Simulation summary

Crystal	System	Functional	Remark	IP [eV]
Mn2AsPS6	free-standing 2D crystal	BLYP	doubtful	4.6